Calculated properties

At the B2GP-PLYP-D3(BJ)//ωB97X-D3(BJ) level, the gas-phase dissociative ionization e⁻ + HfI(NMe2)2 → HfI(NMe2) + NMe2⁺ (rearranged) + 2 e⁻ (remark: not checked against measurements) shows a thermochemical reaction threshold ΔE(0 K) of 9.74 eV.
According to r²SCAN-D4//ωB97X-D3(BJ), the gas-phase dissociative electron attachment e⁻ + Sb(SiMe3)Cl2 → SbCl2 + SiMe3⁻ (remark: not checked against measurements) has a thermochemical reaction threshold ΔE(0 K) of 1.69 eV.
At the r²SCAN-D4//ωB97X-D3(BJ) level, the gas-phase dissociative ionization e⁻ + Fe(cod) → Fe⁺ + cod + 2 e⁻ (cod: 1,5-cyclooctadiene) (remark: not checked against measurements; a ground state's spin is unsure) shows a thermochemical reaction threshold ΔE(0 K) of 9.64 eV.
At the r²SCAN-D4//ωB97X-D3(BJ) level, the gas-phase dissociative ionization e⁻ + MoCl4(thf)2 → MoCl3(thf)2 + Cl⁺ + 2 e⁻ (thf: tetrahydrofuran) (remark: not checked against measurements) shows a thermochemical reaction threshold ΔE(0 K) of 16.21 eV.
At the CCSD(T)//ωB97X-D3(BJ) level, the gas-phase ion-pair formation e⁻ + ZnMe2(NCMe) → ZnMe(NCMe)⁺ + CH3⁻ + e⁻ (NCMe: acetonitrile) (remark: not checked against measurements) shows a thermochemical reaction threshold ΔE(0 K) of 7.91 eV.
According to B2GP-PLYP-D3(BJ)//ωB97X-D3(BJ), the gas-phase ion-pair formation e⁻ + Hf(NMe2)2(OH)2 → Hf(NMe2)(OH)2⁻ + NMe2⁺ (rearranged) + e⁻ (remark: not checked against measurements) has a thermochemical reaction threshold ΔE(0 K) of 9.39 eV.
At the PBE0-D3(BJ)//ωB97X-D3(BJ) level, the gas-phase dissociative ionization e⁻ + Pt(CO)2(PMe3) → Pt(CO)2⁺ + PMe3 + 2 e⁻ (remark: not checked against measurements) shows a thermochemical reaction threshold ΔE(0 K) of 10.55 eV.
According to ωB97M-V//ωB97X-D3(BJ), the gas-phase ion-pair formation e⁻ + SiF(NMe2)3 → SiF(NMe2)2⁻ + NMe2⁺ (rearranged) + e⁻ (remark: not checked against measurements) has a thermochemical reaction threshold ΔE(0 K) of 8.75 eV.
According to PBE0-D3(BJ)//ωB97X-D3(BJ), electron-attachment-induced dissociation of gaseous SbCl3(thf) into Cl and a loose complex of fragments with overall formula SbCl2(thf)⁻ (thf: tetrahydrofuran) (remark: not checked against measurements) has a thermochemical reaction threshold ΔE(0 K) of 1.63 eV.
At the B2GP-PLYP-D3(BJ)//ωB97X-D3(BJ) level, the gas-phase dissociative ionization e⁻ + Se(NMe2)(OH) → Se(OH) + NMe2⁺ (rearranged) + 2 e⁻ (remark: not checked against measurements) shows a thermochemical reaction threshold ΔE(0 K) of 7.98 eV.
According to B2GP-PLYP-D3(BJ)//ωB97X-D3(BJ), the gas-phase ion-pair formation e⁻ + NbCl5(NHMe2) → NbCl4(NHMe2)⁺ + Cl⁻ + e⁻ (remark: not checked against measurements) has a thermochemical reaction threshold ΔE(0 K) of 6.58 eV.
At the ωB97M-V//ωB97X-D3(BJ) level, the gas-phase ion-pair formation e⁻ + Co(CO)2(NO)(py) → Co(CO)(NO)(py)⁻ + CO⁺ + e⁻ (py: pyridine) (remark: not checked against measurements; the double hybrid and the other functionals disagree; spin-contaminated) shows a thermochemical reaction threshold ΔE(0 K) of 14.33 eV.
At the CCSD(T)//ωB97X-D3(BJ) level, the gas-phase dissociative electron attachment e⁻ + Mg(EtCp)F → MgF + EtCp⁻ (remark: not checked against measurements) shows a thermochemical reaction threshold ΔE(0 K) of 1.80 eV.
At the B2GP-PLYP-D3(BJ)//ωB97X-D3(BJ) level, the gas-phase ion-pair formation e⁻ + Cr(CO)4(PMe3) → Cr(CO)3(PMe3)⁻ + CO⁺ + e⁻ (remark: not checked against measurements; a ground state's spin is unsure; spin-contaminated) shows a thermochemical reaction threshold ΔE(0 K) of 15.26 eV.
At the CCSD(T)//ωB97X-D3(BJ) level, the gas-phase dissociative electron attachment e⁻ + AlMe3(thf) → AlMe3⁻ + THF (thf: tetrahydrofuran) (remark: not checked against measurements) shows a thermochemical reaction threshold ΔE(0 K) of 1.04 eV.
At the r²SCAN-D4//ωB97X-D3(BJ) level, the gas-phase dissociative electron attachment e⁻ + Ti(NMe2)3(OSiH3) → Ti(NMe2)3⁻ + SiH3O (remark: not checked against measurements; a ground state's spin is unsure) shows a thermochemical reaction threshold ΔE(0 K) of 5.37 eV.
At the PBE0-D3(BJ)//ωB97X-D3(BJ) level, the gas-phase dissociative electron attachment e⁻ + TeCl(OSiMe3) → Te(OSiMe3) + Cl⁻ (remark: not checked against measurements) shows a thermochemical reaction threshold ΔE(0 K) of -0.78 eV.
According to B2GP-PLYP-D3(BJ)//ωB97X-D3(BJ), the gas-phase dissociative ionization e⁻ + TeCl(OSiMe3) → Te(OSiMe3) + Cl⁺ + 2 e⁻ (remark: not checked against measurements) has a thermochemical reaction threshold ΔE(0 K) of 15.53 eV.
At the B2GP-PLYP-D3(BJ)//ωB97X-D3(BJ) level, the gas-phase dissociative ionization e⁻ + Nb(O)HEt2 → Nb(O)HEt + C2H5⁺ + 2 e⁻ (remark: not checked against measurements) shows a thermochemical reaction threshold ΔE(0 K) of 10.95 eV.
At the PBE0-D3(BJ)//ωB97X-D3(BJ) level, the gas-phase ion-pair formation e⁻ + Ni(OH)(dmap) → Ni(OH)⁻ + dmap⁺ (rearranged) + e⁻ (dmap: 1-dimethylamino-2-propoxo) (remark: not checked against measurements; a ground state's spin is unsure) shows a thermochemical reaction threshold ΔE(0 K) of 7.70 eV.
At the PBE0-D3(BJ)//ωB97X-D3(BJ) level, the gas-phase dissociative ionization e⁻ + Rh(iPr-amd)(C2H4) → Rh(C2H4) + iPr-amd⁺ (rearranged) + 2 e⁻ (iPr-amd: N,N'-diisopropylacetamidinato) (remark: not checked against measurements) shows a thermochemical reaction threshold ΔE(0 K) of 8.69 eV.
At the ωB97M-V//ωB97X-D3(BJ) level, the gas-phase dissociative ionization e⁻ + CoCp(C2Me2)(CO) → CoCp(CO)⁺ + MeC≡CMe + 2 e⁻ (C2Me2: 2-butyne) (remark: not checked against measurements; the double hybrid and the other functionals disagree; a ground state's spin is unsure) shows a thermochemical reaction threshold ΔE(0 K) of 7.91 eV.
At the r²SCAN-D4//ωB97X-D3(BJ) level, the gas-phase dissociative ionization e⁻ + Fe(CO)3(PF3) → Fe(CO)2(PF3) + CO⁺ + 2 e⁻ (remark: not checked against measurements; the double hybrid and the other functionals disagree; a ground state's spin is unsure) shows a thermochemical reaction threshold ΔE(0 K) of 15.66 eV.
At the ωB97M-V//ωB97X-D3(BJ) level, the gas-phase dissociative ionization e⁻ + MgCp(SiH3) → Mg(SiH3)⁺ + Cp + 2 e⁻ (remark: not checked against measurements) shows a thermochemical reaction threshold ΔE(0 K) of 10.04 eV.
At the r²SCAN-D4//ωB97X-D3(BJ) level, the gas-phase dissociative ionization e⁻ + Y(NMe2)2(OH) → Y(NMe2)(OH)⁺ + NMe2 + 2 e⁻ (remark: not checked against measurements) shows a thermochemical reaction threshold ΔE(0 K) of 8.54 eV.
At the ωB97M-V//ωB97X-D3(BJ) level, the gas-phase dissociative electron attachment e⁻ + Zr(OMe)4(NCMe) → Zr(OMe)3(NCMe) + OCH3⁻ (NCMe: acetonitrile) (remark: not checked against measurements) shows a thermochemical reaction threshold ΔE(0 K) of 2.70 eV.
According to r²SCAN-D4//ωB97X-D3(BJ), the EI channel yielding rearranged [N(Si(CH3)3)2]⁺ and neutral AsCl2 from gas-phase AsCl2(N(Si(CH3)3)2), with 2 electrons outgoing (hmds: bis(trimethylsilyl)amido) (remark: not checked against measurements) has a thermochemical reaction threshold ΔE(0 K) of 8.72 eV.
According to B2GP-PLYP-D3(BJ)//ωB97X-D3(BJ), the gas-phase dissociative ionization e⁻ + V(NtBu)I3 → V(NtBu)I2⁺ + I + 2 e⁻ (remark: not checked against measurements; includes a large, rough spin-orbit shift) has a thermochemical reaction threshold ΔE(0 K) of 10.42 eV.
At the PBE0-D3(BJ)//ωB97X-D3(BJ) level, the gas-phase dissociative ionization e⁻ + W(CO)4(NMe3) → W(CO)3(NMe3)⁺ + CO + 2 e⁻ (remark: not checked against measurements) shows a thermochemical reaction threshold ΔE(0 K) of 8.79 eV.
At the B2GP-PLYP-D3(BJ)//ωB97X-D3(BJ) level, the gas-phase dissociative ionization e⁻ + Cu(hfac)2 → Cu(hfac) + hfac⁺ (rearranged) + 2 e⁻ (hfac: hexafluoroacetylacetonato) (remark: not checked against measurements) shows a thermochemical reaction threshold ΔE(0 K) of 12.80 eV.
According to r²SCAN-D4//ωB97X-D3(BJ), the gas-phase dissociative electron attachment e⁻ + SbH2(NiPr2) → SbH(NiPr2)⁻ + H (remark: not checked against measurements) has a thermochemical reaction threshold ΔE(0 K) of 1.46 eV.
According to ωB97M-V//ωB97X-D3(BJ), dissociative electron attachment to AsH2N(SiMe3)2 in the gas phase yielding neutral AsH2 and the N(SiMe3)2⁻ anion (hmds: bis(trimethylsilyl)amido) (remark: not checked against measurements) has a thermochemical reaction threshold ΔE(0 K) of 0.30 eV.